Crystal; Symmetry; System; Functional; Remark; Result
Li₄N₃PSi₂; Amm2, no. 38; -; PBEsol; -; volume 16.2 Å3/atom
ordered W₀.₅Mo₀.₅S₂; P6̄m2, no. 187; neutral molybdenum interstitial, 24-atom cell, chemical potentials of the pure elements; PBE+D3(BJ); -; defect formation enthalpy ΔH_f 2.32 eV
Pt₂Si; P6̄2m, no. 189; (101̄0) surface plane, t_film = 5.6 Å; r²SCAN+rVV10; doubtful: it includes the strain energy of another functional's geometry; surface energy 1.98 J/m^2
Ti2TaVSi4; Pmm2; Zr substituting for V, 1 in 4; r2SCAN; -; average DOS within approximately ±0.4 eV of the Fermi level 0.515 states/eV per atom
AlGaIn₂O₆; R3, no. 146; neutral interstitial lithium atom, 40-atom cell, chemical potentials of the pure elements; PBE; -; defect formation enthalpy ΔH_f 0.51 eV
In4Ga2ScAlN8; C2; -; PBE; -; "avg. distance from Al to its 4 NNs 1.935 Å; avg. distance from Sc to its 4 NNs 2.079 Å"
Al₂Ga₂N₃P; P3m1, no. 156; -; MACE-MPA-0 (machine-learned potential); -; elastic constant C44 64.82 GPa
AlAu₂Mg; P6₃/mmc, no. 194; (101̄0) surface plane, t_film = 11.5 Å; MACE-MPA-0 (machine-learned potential); -; surface energy 1.14 J/m^2